{"compound": "a-Si₃N₄ slab terminated by NH₂ (4.3 nm⁻²) and NH (4.3 nm⁻²)", "system": "reaction [C5H7O2]* + HfI4 → I* + [C5H7O2]HfI3 at a full inhibitor layer of acetylacetone (enol) (bound by Hacac + NH2* → C5H7O2* + NH3; 3.4 per nm²), 1.16 nm² cell", "method": "HSE06-D3(BJ)//r²SCAN+rVV10", "remark": "not checked against measurements; a higher saddle may lie on the way; its edge-sharing tetrahedra may be unusually reactive; one patch of a glass that a learned potential made; the slab has a lower form", "ΔETS (vs. separated reactants) [eV]": 2.24, "activation barrier from the adsorbed state [eV]": 3.96}
{"compound": "Si(111) terminated with one H per outermost Si atom", "system": "etch step (*Si)GeCl3 + Cl(g) → *Si• + GeCl4(g) (Cl• breaking the last Ge-Si back bond, from the Ge side), 1.15 nm² cell", "method": "r²SCAN+rVV10", "remark": "this method missed its lab check on barriers; semilocal DFT tends to lower or remove radicals' barriers; the saddle covers only a later part of the step; without the halogen atom's spin-orbit coupling", "apparent activation barrier relative to the separated reactants [eV]": -0.67}
{"compound": "bare W(110) surface", "system": "reaction MoOCl4 → MoOCl3* + Cl* at a full inhibitor layer of ethanol (bound by EtOH → C2H5O* + ½ H2; 6.7 per nm²), 1.48 nm² cell", "method": "r²SCAN+rVV10", "remark": "not checked against measurements; the top may be a constrained point on the way into the layer", "ΔETS (vs. separated reactants) [eV]": -0.68}
{"compound": "amorphous HfO₂ with 6.7 OH/nm²", "system": "reaction [C2H5S]* + HfCp(NMe2)3 → NMe2* + [C2H5S]Hf(C5H5)(NMe2)2 (HfCp(NMe2)3 = (cyclopentadienyl)tris(dimethylamido)hafnium) at a full inhibitor layer of ethanethiol (bound by EtSH + OH* → C2H5S* + H2O; 3.3 per nm²), 1.19 nm² cell", "method": "rev-vdW-DF2//r²SCAN+rVV10", "remark": "not checked against measurements; an unconfirmed saddle; one patch of a glass that a learned potential made", "ΔETS (vs. separated reactants) [eV]": 0.62, "activation barrier from the adsorbed state [eV]": 1.39}
{"compound": "amorphous Al₂O₃ with 7.2 OH/nm²", "system": "reaction OH* + tBuCOOH → O2CtBu* + H2O (tBuCOOH = pivalic acid), 1.11 nm² cell", "method": "optB88-vdW//r²SCAN+rVV10", "remark": "r2SCAN+rVV10 missed its lab check on barriers; one patch of a glass that a learned potential made; the slab has a lower form", "ΔETS (vs. separated reactants) [eV]": -1.22}
{"compound": "amorphous SiO₂ with 4.1 OH/nm²", "system": "reaction O-H* + HfCp2Me2 → O-Hf(C5H5)2Me* + CH4 (HfCp2Me2 = bis(cyclopentadienyl)dimethylhafnium) at a full inhibitor layer of (dimethylamino)trimethylsilane (bound by SiMe3(NMe2) + H* → SiC3H9* + C2H7N; 2.8 per nm²), less one molecule per cell,, 1.45 nm² cell", "method": "HSE06-D3(BJ)//r²SCAN+rVV10", "remark": "not checked against measurements; one patch of a glass that a learned potential made; the slab has a lower form", "ΔETS (vs. separated reactants) [eV]": 0.29, "activation barrier from the adsorbed state [eV]": 1.15, "ΔETS, inhibited minus uninhibited surface, each at its best site [eV]": 1.13, "energy change of reaction from isolated reactants to adsorbed products [eV]": -1.70, "reaction energy to the fully separated products, referenced to the separated reactants [eV]": -1.64}
{"compound": "wurtzite CoO(0001) with 5.7 bridging OH per nm² (a model of cobalt's native oxide)", "system": "reaction HfCl4 → HfCl3* + Cl* at a full inhibitor layer of aniline (bound by aniline + OH* → C6H6N* + H2O; 3.6 per nm²), less one molecule per cell,, 1.40 nm² cell", "method": "rev-vdW-DF2//r²SCAN+rVV10", "remark": "not checked against measurements; this method nearly closes the oxide's gap", "ΔETS (vs. separated reactants) [eV]": -2.22, "activation barrier from the adsorbed state [eV]": 0.14, "ΔETS, inhibited minus uninhibited surface, each at its best site [eV]": 0.12, "energy change of reaction from isolated reactants to adsorbed products [eV]": -2.34}
{"compound": "bare Ru(0001)", "system": "reaction RuO4 → RuO3* + O* at a full inhibitor layer of hexanethiol (bound by HexSH → C6H13S* + ½ H2; 5.7 per nm²), less one molecule per cell,, 1.57 nm² cell", "method": "rev-vdW-DF2//r²SCAN+rVV10", "remark": "not checked against measurements; an unconfirmed saddle; its electronic state is in doubt", "ΔETS (vs. separated reactants) [eV]": -3.58, "activation barrier from the adsorbed state [eV]": 0.04, "ΔETS, inhibited minus uninhibited surface, each at its best site [eV]": 0.96}
{"compound": "a-WO₃ with 4.1 OH/nm² (W native oxide model)", "system": "reaction O-H* + HfCl4 → O-HfCl3* + HCl at a full inhibitor layer of acetic acid (bound by AcOH + OH* → C2H3O2* + H2O; 3.4 per nm²), 1.46 nm² cell", "method": "rev-vdW-DF2//r²SCAN+rVV10", "remark": "not checked against measurements; from a constrained structure, not a true saddle; one patch of a glass that a learned potential made", "ΔETS (vs. separated reactants) [eV]": 0.51, "activation barrier from the adsorbed state [eV]": 1.65, "ΔETS, inhibited minus uninhibited surface, each at its best site [eV]": 1.11}
{"compound": "TiN(111) + 1 ML O (next-layer N sites) + 1/3 ML H (on O)", "system": "reaction O-H* + AlMe2(OiPr) → O-AlMe(OiPr)* + CH4 (AlMe2(OiPr) = isopropoxodimethylaluminium), 0.93 nm² cell", "method": "optB88-vdW//r²SCAN+rVV10", "remark": "r2SCAN+rVV10 missed its lab check on barriers", "ΔETS (vs. separated reactants) [eV]": -1.95}
{"compound": "bare Cu(111) surface", "system": "reaction HfCp(NMe2)3 → Hf(C5H5)(NMe2)2* + NMe2* (HfCp(NMe2)3 = (cyclopentadienyl)tris(dimethylamido)hafnium) at a full inhibitor layer of CF3COOH (bound by CF3COOH → C2O2F3* + ½ H2; 6.1 per nm²), less one molecule per cell,, 1.48 nm² cell", "method": "rev-vdW-DF2//r²SCAN+rVV10", "remark": "not checked against measurements; a surface atom is drawn up, over an unknown barrier; from a constrained structure, not a true saddle; the inhibitors move aside, over an unknown barrier", "ΔETS (vs. separated reactants) [eV]": 0.80, "ΔETS, inhibited minus uninhibited surface, each at its best site [eV]": 1.00}
{"compound": "bare Mo(110) surface", "system": "reaction Mo(MeCp)(CO)2(NO) → Mo(MeCp)(CO)2(NO)* (between the inhibitors; Mo(MeCp)(CO)2(NO) = dicarbonyl(methylcyclopentadienyl)(nitrosyl)molybdenum) at a full inhibitor layer of (dimethylamino)trimethylsilane (bound by SiMe3(NMe2) → SiC5H14N* + ½ H2; 2.0 per nm²), 1.54 nm² cell", "method": "r²SCAN+rVV10", "remark": "not checked against measurements; the inhibitors move aside, over an unknown barrier; the top may be a constrained point on the way into the layer", "ΔETS (vs. separated reactants) [eV]": -0.26, "activation barrier from the adsorbed state [eV]": 0.28}
{"compound": "hydroxylated m-ZrO₂(-111) with 4.5 × 10¹⁴ bridging OH/cm²", "system": "reaction O-H* + HfCp(NMe2)3 → O-Hf(C5H5)(NMe2)2* + HNMe2 (HfCp(NMe2)3 = (cyclopentadienyl)tris(dimethylamido)hafnium), 1.33 nm² cell", "method": "ωB97M-V//r²SCAN+rVV10", "remark": "r2SCAN+rVV10 missed its lab check on barriers", "ΔETS (vs. separated reactants) [eV]": -1.38}